Task: estimate the LDA result for a sheet of VS2 (on the lattice of WS2).
Answer: maximum site-projected spin moment 0.000 μB

Q: What does PBE+D3(BJ) give for AsGaSe2Te (R3m)?
A: The a is 3.857 angstrom, the unit cell dimension c is 27.42 angstrom, the density is 6.066 g/cm³ and the average nearest-neighbour interatomic distance is 2.684 angstrom.

Task: estimate the LDA result for Ge5Si (Imm2) (+1.5% biaxial strain in the (001) plane, other dimensions held).
Answer: calculated band gap 0.33 eV

Task: estimate the LDA result for AuAlTeSe (P4/nmm) (-1.5% biaxial strain in the (001) plane, other dimensions held).
Answer: DOS near E_F (about ±0.2 eV) 0.235 states/eV per atom

Task: estimate the r2SCAN result for CuZnO2 (P-4m2).
Answer: net magnetization 0.25 μ_B/atom

Task: estimate the r2SCAN result for BaIn2 (P4/nmm) (-1.5% uniaxial strain along [110]).
Answer: calculated band gap 0.00 eV

Q: What does LDA give for SnGe (P3m1) (-1% biaxial strain in the (0001) plane)?
A: The strain energy is 1.769 meV/atom and the average in-plane normal stress (+ tensile, − compressive) is -1.055 GPa.

Q: What does r2SCAN give for BaTi2SnS6 (P4/mmm)?
A: The calculated band gap is 0.00 eV.

Q: What does PBEsol give for InAlO3 (Cm) (+0.8% biaxial strain in the (010) plane)?
A: The strain energy is 1.276 meV/atom and the average in-plane normal stress (+ tensile, − compressive) is 2.627 GPa.

Q: What does PET-OMat-S (machine-learned potential) give for SnGeS2 (P4/mmm)?
A: The E_form is -0.28 eV/atom.

Q: What does PBE give for C15 LaPt2 (Fd-3m)?
A: The density is 14.44 g/cm³, the average nearest-neighbour interatomic distance is 2.941 angstrom, the a is 7.866 angstrom and the mean distance between the lanthanum site and the 16 closest atoms is 3.297 angstrom.
Measurements on LaPt2 (Fd-3m) find a = 7.776 Å (C15).

Q: What does PBEsol give for cubic perovskite SrTaO3 (Pm-3m)?
A: The mean atomic volume is 13.0 Å³/atom.

Task: estimate the PBEsol result for Hg2PF (R3m) (at 3 GPa).
Answer: calculated band gap 0.00 eV

Q: What does GFN1-xTB (tight binding) give for Ga4As3Sb (Amm2)?
A: The mean atomic volume is 25.3 Å³/atom.

Task: estimate the HSE06@PBE result for Te6O11Br2 (Cmcm).
Answer: calculated band gap 3.65 eV

Task: estimate the PBE result for AlTaO4 (aluminium tantalate) (P-4m2) (remark: doubtful).
Answer: effective mass of electrons 0.83 m0

Task: estimate the revPBE result for Mg3PdCu8 (P-4m2) (+4.5% shear strain between [100] and [001]).
Answer: DOS near E_F (about ±0.4 eV) 0.349 states/eV per atom

Q: What does PBE give for Ga3AlO6 (R3) (+1.5% biaxial strain in the (0001) plane)?
A: The a is 5.076 angstrom, the unit cell dimension c is 13.38 angstrom, the density is 5.543 g/cm³, the average nearest-neighbour interatomic distance is 1.944 angstrom, the distance from oxygen to the closest atom in its first coordination shell is 1.915 angstrom and the first-shell O bond distance (max.) is 2.141 angstrom.

Task: estimate the PBE result for a sheet of SnBiScSe4 (remark: doubtful).
Answer: E_vac − E_CBM 5.12 eV

Q: What does PBEsol give for GeSi3 (P-4m2) (-4.5% biaxial strain in the (001) plane)?
A: The strain perpendicular to the (001) plane is 3.634 %.

Task: estimate the LDA result for Zr3Si3N8 (Imm2).
Answer: calculated minimum direct band gap 1.231 eV

Task: estimate the PBEsol result for K2LaLuS4 (C2/m).
Answer: calculated minimum direct band gap 2.418 eV

Task: estimate the BLYP result for Sn4ZnS5 (I4/mmm).
Answer: harmonic average of the effective mass of holes over crystal directions 0.274 m0

Task: estimate the r2SCAN result for SrNiOTe (Cmcm) (remark: doubtful).
Answer: DOS near E_F (about ±0.2 eV) 0.327 states/eV per atom